Formula	Symmetry	Case	Method	Remark	Result
LiNbO3	R3c	LiNbO3-type structure, in tension along [10-11], other stresses relaxed	r²SCAN	the structure may change to another form before the highest stress; past the first instability in r2SCAN	energy relative to the unstrained structure at 22.5% tensile strain 134.0 meV per atom
clean Si(100)-p(2×2) with buckled dimers	-	Cl atom (bonded to Ta, and to Si of the surface; one of 2 alike) of intact adsorbed TaCl5, surface coverage 0.85 nm⁻²	r²SCAN on r²SCAN+rVV10 geometries	partly dissociated, with a bond stretched by over 18%; at best metastable, as a reacted form is lower	Bader atomic charge q(Cl) in the electronic ground state -0.70 e; Bader atomic charge q(Cl) in the core-hole final state, hole charge counted -0.06 e; change in adsorbate Bader electron population from the ground state to the core-hole state (overestimates electron transfer) 0.27; spread of the Cl 2p3/2 initial-state shifts across like atoms (highest minus lowest) 0.20 eV
ZrF$_4$(100) in the β phase	-	ligand transfer F* + Si(CH3)4 → CH3* + SiF(CH3)3, which hands CH3 to a top Zr atom (originally bonded to 6 F), lateral cell area of 1.54 nm²	r²SCAN+rVV10	-	q$_{Bader}$(Zr, reacting atom) at the TS 2.80 e; q$_{Bader}$(F, reacting atom) at the TS -0.79 e; q$_{Bader}$(Si, reacting atom) at the TS 2.85 e; q$_{Bader}$(C, reacting atom) at the TS -0.54 e
amorphous InGaZnO4	-	Ga atom (neighbours O at 1.84, 1.86, 1.88 and 1.88 Å; nearest metal In at 2.93 Å; 2.84 Å from the defect) at interstitial H (charge +1; as a hydroxyl; nearest metals Ga at 2.5 Å, Zn at 2.5 Å, Zn at 2.7 Å, Ga at 2.7 Å and Ga at 2.8 Å)	r²SCAN ΔSCF	not checked against measurements; a learned potential made the glass; includes a lasting rearrangement of the glass; without the cell's charged background, about 0.2 eV higher per unit of positive charge	Ga 2p chemical shift in binding energy, referenced to the average of all Ga sites in the defect-free film 0.61 eV